Ge_Mo in fergusonite-type CaMoO₄ (sublattice concentration 1/4) was studied in DFT-PBEsol, where its energy of substitution equals 6.1 eV.

Within WC, In substituting for Zn (8-fold site) in CaCu2Zn9 (P6/mmm) (1 in 27) (remark: doubtful: it includes the strain energy of another functional's geometry) is found to have an energy of substitution of -0.2 eV.

Sn_Bi in monoclinic BiTeO₃I (P2₁/c) (sublattice concentration 1/4) was studied in r²SCAN+D3(BJ), where its energy of substitution equals 0.6 eV.

Pt_Cu in tetragonal Au₂CuIn₂Sn (P4̄m2) (sublattice concentration 1/4) was studied in DFT-HSE06, where its energy of substitution equals -0.3 eV.

Within TM, Cd_Li in rhombohedral LiScHf₂O₆ (R3) (sublattice concentration 1/4) (remark: doubtful: it includes the strain energy of another functional's geometry) is found to have an energy of substitution of 4.3 eV.

Within DFT-r2SCAN, P substituting for N in Ag3NO3Se (R3c) (1 in 4) is found to have an energy of substitution of -1.2 eV.

Si_Al (site 1 of 2) in tetragonal MgFeRh₄Al₂ (P4/mmm) (sublattice concentration 1/8) was studied in MACE-MPA-0 (machine-learned potential), where its energy of substitution equals 0.2 eV.

Within DFT-PBEsol, Au_Ni in cubic Co₅NiS₈ (F4̄3m) (sublattice concentration 1/4) is found to have an energy of substitution of 1.3 eV.

Y_Bi (6-fold site) in pilsenite (Bi₄Te₃) (sublattice concentration 1/16) was studied in PET-OMAD-S (machine-learned potential), where its energy of substitution equals -2.6 eV.

B substituting for Si (site 2 of 5) in Sn2Si5 (C2/m) (1 in 30) was studied in DFT-r2SCAN, where its energy of substitution equals 1.3 eV.

Al_Fe in tetragonal Ta₄FeCu (P4/mcc) (sublattice concentration 1/4) was studied in WC (remark: doubtful: it includes the strain energy of another functional's geometry), where its energy of substitution equals 0.0 eV.

Within DFT-HSE06, Au_Zn in orthorhombic CsMg₂Zn₂As₃ (Pmmm) (sublattice concentration 1/8) (remark: doubtful: it includes the strain energy of another functional's geometry) is found to have an energy of substitution of 1.0 eV.

Within PET-OMat-S (machine-learned potential), As_S (site 2 of 2) in monoclinic Ag₂In₂S₃Te (C2) (sublattice concentration 1/12) is found to have an energy of substitution of 1.2 eV.

Au substituting for Rh (5-fold site) in La2Rh3ZnSi4 (P-4m2) (1 in 12) was studied in DFT (LDA) (remark: doubtful: it includes the strain energy of another functional's geometry), where its energy of substitution equals 0.6 eV.

As_Fe in cubic Co₂FeSi (Fm3̄m) (sublattice concentration 1/8) was studied in MACE-MPA-0 (machine-learned potential), where its energy of substitution equals 1.0 eV.

Within DFT-HSE06, Si_In in hexagonal MgZr₄InC₂ (P6̄m2) (sublattice concentration 1/4) is found to have an energy of substitution of 0.2 eV.

Au substituting for Si (site 2 of 2) in α-Si3N4 (P31c) (1 in 12) was studied in r²SCAN+D3(BJ)-ATM, where its energy of substitution equals 10.3 eV.

Within vdW-DF3-opt2, Zn substituting for Ti in L12 TiPt3 (Pm-3m) (1 in 8) (remark: doubtful: it includes the strain energy of another functional's geometry) is found to have an energy of substitution of 1.1 eV.

Within rVV10, Sb_Mn in tetragonal MnSe (P4/nmm) (sublattice concentration 1/16) is found to have an energy of substitution of 2.3 eV.

Within DFT-r2SCAN, In_Al in A15 V₃Al (sublattice concentration 1/8) is found to have an energy of substitution of 0.9 eV.

Al_Co (site 1 of 2) in tetragonal Co₃NiSi₈ (P4/mmm) (sublattice concentration 1/12) was studied in DFT (LDA) (remark: doubtful: it includes the strain energy of another functional's geometry), where its energy of substitution equals 3.3 eV.

Within MACE-MPA-0 (machine-learned potential), O_N (site 7 of 8) in monoclinic InGa₇N₈ (Pm) (sublattice concentration 1/16) is found to have an energy of substitution of -1.9 eV.

Within DFT-r2SCAN, Si_Ga in hexagonal VNiGa (P6̄m2) (sublattice concentration 1/12) is found to have an energy of substitution of -0.7 eV.

Hf_Zr in tetragonal ZrV₂Ga₄ (I4/mmm) (sublattice concentration 1/4) was studied in MACE-MPA-0 (machine-learned potential), where its energy of substitution equals 0.4 eV.

Within DFT-r2SCAN, Se_O (site 2 of 3) in orthorhombic HgZn₃O₄ (Pmn2₁) (sublattice concentration 1/16) is found to have an energy of substitution of 1.9 eV.

Within MACE-MPA-0 (machine-learned potential), Mn_Co (site 1 of 2) in tetragonal Fe₁₃Co₂Ni (P4/mmm) (sublattice concentration 1/4) is found to have an energy of substitution of 0.2 eV.

Within DFT-PBEsol, In_Ge in cubic V₇Ge (Pm3̄) (sublattice concentration 1/4) is found to have an energy of substitution of 2.0 eV.

Within DFT-HSE06, Sr_Ba (6-fold site) in monoclinic Ba₃MoO₆ (C2/m) (sublattice concentration 1/12) (remark: doubtful: it includes the strain energy of another functional's geometry) is found to have an energy of substitution of -0.7 eV.

Within MACE-MPA-0 (machine-learned potential), Br_I in orthorhombic AuI (Fddd) (sublattice concentration 1/16) (remark: doubtful: it includes the strain energy of another functional's geometry) is found to have an energy of substitution of -0.1 eV.

Mo_Ti in tetragonal Ti₂NbSn (P4/mmm) (sublattice concentration 1/16) was studied in PET-OMat-S (machine-learned potential), where its energy of substitution equals 0.5 eV.

As_Se (site 1 of 2) in trigonal Mo₂VSe₂Te₄ (P3m1) (sublattice concentration 1/8) was studied in rVV10 (remark: doubtful), where its energy of substitution equals 0.9 eV.

Zr_V in tetragonal Nb₂VW (P4/mmm) (sublattice concentration 1/8) was studied in DFT-PBEsol (remark: not the ground state; doubtful), where its energy of substitution equals 0.4 eV.